DFT results

Bi3SbTe6 in Cm, sheet, 1 monolayer / HSE06@PBE / electron affinity: 4.2 eV
Cs2HF in R-3m / PET-MAD-S 1.6 (machine-learned potential) / bulk modulus: 15 GPa